Within r2SCAN, Sc-substituted wurtzite GaN (41.7% of all cation sites) with substitution limited to every second c-plane cation layer (zero stress, Ga<sub>28</sub>Sc<sub>20</sub>N<sub>48</sub> supercell, lowest-energy unconstrained polarization switching path found for 48 formula units) (remark: not checked against measurements) is found to have a polarization switching barrier of 71.3 meV per formula unit.
Substitutional Cr on the Si site (Cr<sub>Si</sub>) in beta-trisilicon tetranitride was studied in r2SCAN, where its net atomic charge of Cr from Bader analysis, defect charge state +1 equals 1.87 e, its net atomic charge of Cr from Bader analysis, defect charge state 0 equals 1.80 e, its net atomic charge of Cr from Bader analysis, defect charge state -1 equals 1.65 e and its net atomic charge of Cr from Bader analysis, defect charge state -2 equals 1.37 e.
Within r2SCAN+rVV10, a shorted metal-ferroelectric-metal structure of Pca2_1 Hf<sub>0.5</sub>Zr<sub>0.5</sub>O<sub>2</sub>(001) with Pt(110) as top and bottom electrodes (8 cation planes thick, ordered alloy, fcc Pt strained to fit the film, abrupt single-domain model, polarization counted from cubic fluorite, polarized from bottom to top, with one O vacancy in the outermost layer at the bottom interface, one per 79 Å², neutral cell, planes counted from the interface that the polarization points away from) (remark: not checked against measurements; the electrode is strained by up to 5.7%; an electrode reconstructed) is found to have a polar cation–anion off-centring along the film normal in cation layer 2 of 0.32 angstrom, a polar cation–anion off-centring along the film normal in cation layer 3 of 0.33 angstrom, a polar cation–anion off-centring along the film normal in cation layer 4 of 0.33 angstrom, a polar cation–anion off-centring along the film normal in cation layer 5 of 0.34 angstrom, a polar cation–anion off-centring along the film normal in cation layer 6 of 0.34 angstrom and a polar cation–anion off-centring along the film normal in cation layer 7 of 0.36 angstrom.
Within r2SCAN ΔSCF on r2SCAN+rVV10 geometries, a C atom (bonded to 3 H and N; one of 8 alike) of intact adsorbed Zr(NMe2)4 on hydroxylated α-Al<sub>2</sub>O<sub>3</sub>(0001) surface with 15.3 bridging OH groups per nm² (surface coverage 0.73 nm⁻²) (remark: not checked against measurements) is found to have a C 1s XPS chemical shift referenced to carbon bonded to 3 H and N in gaseous tetrakis(dimethylamido)zirconium(IV) of -1.13 eV, an initial-state contribution to the C 1s core-level shift relative to C bonded to 3 H and N in gas-phase Zr(NMe2)4 of -0.24 eV and a final-state (screening) part of the C 1s shift (relative to C bonded to 3 H and N in gaseous Zr(NMe2)4) of -0.89 eV.
Within optB88-vdW//r2SCAN+rVV10, the reaction O-[C3H9Si]* + MoCl5 → O-MoCl4* + [C3H9Si]Cl at a full inhibitor layer of (dimethylamino)trimethylsilane (bound by SiMe3(NMe2) + H* → SiC3H9* + C2H7N; 2.5 per nm²) on amorphous HfO2 with 6.7 OH per nm² (1.19 nm² cell) (remark: not checked against measurements; one patch of a glass that a learned potential made; other bonds change too) is found to have an energy change of reaction from isolated reactants to adsorbed products of -1.56 eV and a reaction energy to the fully separated products, referenced to the separated reactants of -0.88 eV.
The reaction Br(g) → Br(surface) on Ag(100) + 6.0 Br/nm² (adsorbed on the bare surface) (1.33 nm² slab cell) was studied in rev-vdW-DF2//r2SCAN+rVV10 (remark: r2SCAN+rVV10 missed its lab check), where its mean energy of reaction for building up this coverage from zero equals -2.93 eV.
A Ga atom (bonded to 4 O; 3.93 Å from the defect) at an O vacancy (charge 0; the missing O was bonded to 2 Ga and 1 Zn; nearest metals Ga at 1.3 Å, Zn at 1.9 Å, Ga at 2.5 Å, Ga at 3.1 Å and Zn at 3.4 Å) in InGaZnO<sub>4</sub> in the amorphous phase was studied in HSE06 on r2SCAN geometries (remark: such values missed their lab check; a learned potential made the glass), where its quadrupole interaction constant C_Q of the ⁷¹Ga nucleus equals -11.8 MHz.
Within r2SCAN+rVV10, a gain peak (mostly the Si-H stretch of SiH bonded to three Si) in the infrared difference spectrum (after less before, reacting groups only, field normal to the surface, 20 cm-1 line width) of the step Si2H6(g) → Si2H5* + H* (at the two atoms of one dimer (bare Si and bare Si)) on Si(001)-2×1 with adsorbed H on all spectator sites (2.4 nm² per periodic cell) (remark: not checked against measurements; this method's intensities are noisy on Si and Ge, and weak ones by twofold or more; the product may have lower forms) is found to have an IR intensity gain per cell, expressed as a single line of equal peak height of 11 km/mol.